Calculated properties

dissociation of adsorbed CH3F into adsorbed CH3 and F on the Al/Rh-terminated RhAl(110) surface
functional: optB88-vdW//rev-vdW-DF2
remark: not checked against measurements
reaction energy (each species adsorbed separately): -1.15 eV

surface reaction Ti(CH3)Cl_ads → TiCl_ads + CH3_ads on C54 TiSi2(111), Si termination
functional: r2SCAN+rVV10//rev-vdW-DF2
remark: the same calculation in rev-vdW-DF2 missed its lab check
activation barrier from the adsorbed reactant: 0.10 eV

isolated neutral Ar–Cr atom pair, lowest electronic state found, relative to the separate atoms
functional: scalar-relativistic ωB97M-V
remark: not checked against measurements
interaction energy (3 Å apart): 0.141 eV

CF3COOH on OH/H-terminated Si(100)-(2×1), one of each per dimer, with the OH groups all on one side of the dimer row, coverage 0.85 per nm², intact
functional: r2SCAN+rVV10
remark: at best metastable, as a reacted form is lower in r2SCAN+rVV10
deformation energy of the surface: 0.17 eV
deformation energy of the adsorbate: 0.11 eV
interaction energy of the deformed adsorbate and surface: -1.11 eV
nonlocal dispersion term of the adsorption energy: -0.24 eV

baddeleyite-type hafnium oxide, Si_Hf-N_O, in its lowest form at each charge
functional: HSE06
remark: not checked against measurements
lowest principal value of the elastic dipole (positive if it expands the crystal) (charge +3, Fermi level at the valence band top): -7.4 eV
middle principal value of the elastic dipole (positive if it expands the crystal) (charge +3, Fermi level at the valence band top): 0.9 eV
highest principal value of the elastic dipole (positive if it expands the crystal) (charge +3, Fermi level at the valence band top): 2.4 eV

O vacancy near the SiO2/GaN interface, polar faces of GaN, 2.7 Å into the amorphous SiO2 from interface 2, the N face, (000-1), of GaN against SiO2, at a site bonded to 2 Si, Fermi level at the VBM of GaN, against O2 molecules
functional: HISS
remark: one site in one model; not converged with the cell's size; not checked against measurements
formation energy (charge +2): -1.23 eV

alpha-germanium selenide in #62, Zn_i center
functional: r2SCAN+rVV10
distance from the Zn atom to its nearest neighbour, Ge (charge +2): 2.41 Å
distance from the Zn atom to its nearest neighbour, Ge (charge 0): 2.41 Å

bare β-Si3N4(10-10), recoil ejection of N from the surface, kick along the outward normal to the N atom, which has 2 N-Si bonds to the surface and is outermost, 1.32 nm² cell at 0 K, one trajectory after a recoil of 10.2 eV
functional: r2SCAN molecular dynamics
rise of the N (at 4.73 fs): 0.53 Å
rise of the N (at 10.7 fs): 1.06 Å
rise of the N (at 17.01 fs): 1.50 Å
rise of the N (at 25.98 fs): 2.03 Å
rise of the N (at 36.37 fs): 2.54 Å
rise of the N (at 48.01 fs): 3.04 Å

α-cristobalite SiO2(101) with 4.9 single silanols per nm², C atom (in C12H34HfN4; bonded to 3 H and C; one of 4 alike) of reacted Hf(NEtMe)4 (turned into C12H34HfN4 (with H2 from the slab, on O)), coverage 0.61 per nm²
functional: r2SCAN ΔSCF on r2SCAN+rVV10 geometries
remark: not checked against measurements; other products may be lower
core-level C 1s binding-energy shift (relative to C bonded to 3 H and C in gaseous Hf(NEtMe)4): 0.99 eV
initial-state part of the C 1s shift (relative to C bonded to 3 H and C in gaseous Hf(NEtMe)4): 1.49 eV
final-state (screening) part of the C 1s shift (relative to C bonded to 3 H and C in gaseous Hf(NEtMe)4): -0.50 eV

180° domain wall parallel to (31-40) in AlN (wurtzite, P6_3mc), an IDB* with a kink every 3½ cells, whose step moves those kinks, at +5% biaxial strain across the polar axis
functional: HSE06 on r2SCAN+rVV10 geometries
remark: not checked against measurements
wall energy: 211 mJ/m²
barrier for the whole wall to move one step: 80.9 mJ/m²

rock-salt GaN co-doped with 33.3 at.% Zn and 16.7 at.% Ta (cation basis), stress-free, one quasi-random Ga24Zn16Ta8N48 cell
functional: HSE06 on r2SCAN+rVV10 geometries
remark: not checked against measurements
highest filled level relative to the wurtzite phase's (aligned at the anions): -0.64 eV
lowest empty level relative to the wurtzite phase's (aligned at the anions): -0.31 eV

antipolar orthorhombic (Pbca) HfO2 with Ti on 6.25% of the cation sites, clamped to the polar phase's (001) plane at -2% biaxial strain, in its own lowest orientation, one quasi-random Hf30Ti2O64 cell
functional: LDA
remark: not checked against measurements
shortest edge of the pseudocubic cell: 4.859 Å
middle edge of the pseudocubic cell: 5.067 Å
longest edge of the pseudocubic cell: 5.164 Å